orthorhombic PbTa₅ (Cmmm) by HSE06 -> lowest optical phonon frequency at Γ (imaginary shown as negative) 65.76 1/cm
cubic perovskite O₃SnTi, optimization started from an orthorhombic Pmmm cell by PBEsol -> lowest optical phonon frequency at Γ (imaginary shown as negative) -187.4 1/cm, optical birefringence (extraordinary minus ordinary) 0.000
orthorhombic LaNi₄Si₄Y (Cmmm) by PET-OMat-S (machine-learned potential) -> lowest optical phonon frequency at Γ (imaginary shown as negative) 104.3 1/cm
trigonal Bi₂ClIS₂ (P3m1) by PET-MAD-S 1.6+D3(BJ) (machine-learned potential) -> lowest optical phonon frequency at Γ (imaginary shown as negative) 14.37 1/cm
rhombohedral CuNi₂Sn₄ (R3̄m) by PET-OMat-S (machine-learned potential) -> lowest optical phonon frequency at Γ (imaginary shown as negative) 69.28 1/cm
rhombohedral Ba₃Ga₂O₆ (R3̄c) by SevenNet-0+D3(BJ) (machine-learned potential) -> lowest optical phonon frequency at Γ (imaginary shown as negative) 55.03 1/cm
trigonal INiO₆Rb (P312) by LDA+U -> lowest optical phonon frequency at Γ (imaginary shown as negative) 81.88 1/cm
cubic Fe₄HfPd (F4̄3m) by PBEsol -> lowest optical phonon frequency at Γ (imaginary shown as negative) 142.2 1/cm
monoclinic CoSnTe (P2₁/c) by SevenNet-l3i5 (machine-learned potential) -> lowest optical phonon frequency at Γ (imaginary shown as negative) 53.99 1/cm
Hf2Mg2C (R-3m) by HSE06 -> lowest optical phonon frequency at Γ (imaginary shown as negative) 37.43 1/cm
tetragonal AuCaHg₃ (I4mm) by HSE06 -> lowest optical phonon frequency at Γ (imaginary shown as negative) 32.24 1/cm
MgHg4STe4 (I-4m2) by r²SCAN -> lowest optical phonon frequency at Γ (imaginary shown as negative) 10.10 1/cm
monoclinic CaCu₄O₆Sr (P2₁/m) by PBEsol -> lowest optical phonon frequency at Γ (imaginary shown as negative) 65.60 1/cm
tetragonal Fe₃OsTa₄ (P4/mmm) by PBEsol -> lowest optical phonon frequency at Γ (imaginary shown as negative) 105.0 1/cm
HgPbSe (P3m1) by r²SCAN -> lowest optical phonon frequency at Γ (imaginary shown as negative) 45.81 1/cm
orthorhombic Fe₃MnPdPt₅ (Pmm2) by PBEsol (remark: not the ground state) -> lowest optical phonon frequency at Γ (imaginary shown as negative) 43.42 1/cm
rhombohedral H₁₂O₉TeZn (R3) by MACE-MPA-0 (machine-learned potential) -> lowest optical phonon frequency at Γ (imaginary shown as negative) 85.67 1/cm
orthorhombic CoRu₂W (Pmm2) by PBEsol -> lowest optical phonon frequency at Γ (imaginary shown as negative) 113.6 1/cm
tetragonal CoCu₄Ni₂Pt (I4mm) by PBEsol -> lowest optical phonon frequency at Γ (imaginary shown as negative) 109.7 1/cm
orthorhombic La₂MgSn₂Zn (Immm) by PET-MAD-S 1.6 (machine-learned potential) -> lowest optical phonon frequency at Γ (imaginary shown as negative) -49.34 1/cm
Si2GeSn (Pmm2), +4.5% biaxial strain in the (001) plane by GFN1-xTB (tight binding) -> lowest optical phonon frequency at Γ (imaginary shown as negative) 67.41 1/cm
orthorhombic CdIn₅Y₆ (Cmmm) by MACE-MPA-0 (machine-learned potential) -> lowest optical phonon frequency at Γ (imaginary shown as negative) 36.13 1/cm
triclinic InS₃SbSe (P1) by PBEsol (remark: doubtful: it relaxed to a cell whose proportions differ from the given one's by over 8%) -> lowest optical phonon frequency at Γ (imaginary shown as negative) 51.35 1/cm, mean electronic dielectric constant ε∞ 7.296, directionally averaged long-wavelength refractive index 2.701
KLiTeBr4Cl2 (C2) by MACE-MPA-0+D3(BJ) (machine-learned potential) -> lowest optical phonon frequency at Γ (imaginary shown as negative) 26.39 1/cm